Computed values

low-density non-crystalline InGaZnO₄ (mass density 5.24 g/cm³), In atom (neighbours O at 2.16, 2.21, 2.30, 2.30 and 2.46 Å; nearest metal Zn at 3.11 Å; 2.21 Å from the defect) with the most spin in its sphere at an O vacancy (charge +1; the missing O was bonded to 1 In and 2 Zn; nearest metals Zn at 2.1 Å, Zn at 2.2 Å, In at 2.2 Å, Zn at 3.5 Å and In at 5.0 Å) / LAK on r²SCAN geometries (remark: a learned potential made the glass; this form is never the stable one in HSE06) / Ns↑ − Ns↓ in the atom's PAW sphere 0.131 electrons / α minus β p-electron population in the atom's PAW sphere 0.059 electrons / d component of the site-projected spin magnetisation (PAW sphere) 0.001 electrons